Calculated properties

rSCAN predicts that KRbGa2Te4 [I422] has a volume of 33.5 Å³ per atom. DFT (PBEsol) predicts that chalcopyrite BeSiN₂ (+1.5% biaxial (100) strain at constant perpendicular cell length) has an energy relative to the unstrained cell of 5.862 meV/atom and a mean in-plane stress, positive in tension of 7.713 GPa. HSE06 hybrid DFT gives tetragonal CuGeP₂ [I-42d, No. 122] a volume of 18.7 Å³ per atom. r2SCAN meta-GGA predicts that tetragonal SrMg₂InZn [I4mm, No. 107] (in the SrMg₂InSn lattice) has a mean distance to the nearest neighbour of 2.969 Å and a mean distance from the Zn site to its 5 nearest neighbours of 2.854 Å.